Calculated properties

## TaNbWMo3 (space group P21/m)
r2SCAN+SOC results
electronic DOS in a window of about ±0.4 eV centered on the Fermi energy: 0.497 states/eV per atom

## Sc6GeTe5 (space group C2/m), (100) surface, 10.0 Å film
r2SCAN meta-GGA results
surface energy: 0.91 J/m²

## HgSnSe$_{2}$ (space group R3m), free-standing 2D crystal, 2 monolayers
r2SCAN+D3(BJ) results
cleaving energy: 0.38 J/m²

## Ta2AlC MAX phase (space group P63/mmc)
HISS results
electronic DOS in a window of about ±0.4 eV centered on the Fermi energy: 0.248 states/eV per atom

## delta′-strontium metasilicate, hydrogen substituting for oxygen (H$_\text{O}$) (site 3 of 6), 1 out of 24
AM05 results
net μ$_{spin}$ per cell: 1.003 μ_B
highest spin moment of any atom: 0.185 μ_B

## Sc6IrCo5 (space group Cmmm)
DFT (PBEsol) results
electronic DOS in a window of about ±0.4 eV centered on the Fermi energy: 0.507 states/eV per atom
spin polarisation in the vicinity of the Fermi level: 5.85 %
G$_{Hill}$: 61.49 GPa
VRH Young's modulus: 160.3 GPa
highest spin moment of any atom: 0.242 μ_B
ν$_{VRH}$: 0.303

## ordered Zr$_{0.75}$Ti$_{0.25}$Te$_{2}$ (space group C2/m), neutral zirconium vacancy (V$_\text{Zr}$) (site 1 of 2), 24-atom host supercell
DFT-LDA results
electronic DOS in a window of about ±0.4 eV centered on the Fermi energy: 0.554 states/eV per atom

## AuGaSe2 (space group P42/m), (101) surface, 17.6 Å film
r2SCAN meta-GGA results
surface energy: 0.27 J/m²